## VIrCoAl (F$\bar{4}$3m), neutral missing Al atom ($\mathrm{Va_{Al}}$), supercell of 32 atoms
r²SCAN results
remark: doubtful: the average over energy may be far from the value at the Fermi level itself, and can even change the other way
near-E$_F$ spin polarization: 81.88 %